We ran r2SCAN on cubic intermetallic FeIr₃ (space group Pm3̄m) and found that its volume is 13.8 Å³ per atom.